Calculated properties

* MgS (space group Pmmn): PET-OMat-S (machine-learned potential) average κL at 300 K 9.801 W/mK, mean phonon thermal conductivity κph at 300 K, excluding phonon-isotope scattering 10.04 W/mK
* chalcopyrite MgSiP2: PET-OMat-S (machine-learned potential) average κL at 300 K 16.67 W/mK, lattice contribution to the thermal conductivity normal to the c axis at 300 K 17.06 W/mK, lattice contribution to the c-axis thermal conductivity at 300 K 15.89 W/mK, mean phonon thermal conductivity κph at 300 K, excluding phonon-isotope scattering 16.96 W/mK